DFT results

| formula | space group | method | result |
|---|---|---|---|
| columbite-type V2ZnO6 | - | r²SCAN+rVV10 | formation energy -2.4 eV per atom |
| AlLa3Te6 | Cmc2_1 | r²SCAN+rVV10 | volume 36 Å³ per atom |
| Zr2Zn2Al | Fdd2 | DFT-r2SCAN | volume 18 Å³ per atom |
| Na2SnO6H6 | R-3 | the RPA on parting layers (on PBEsol's orbitals, with r²SCAN+rVV10's spacing and relaxation) | exfoliation energy by the RPA 18.1 meV/Å² |